{"compound": "Rh3In", "space_group": "P63/mmc, No. 194", "method": "DFT-HSE06", "near-Fermi-level density of states (DOS, window half-width ≈ 0.2 eV) [states/eV per atom]": 0.511}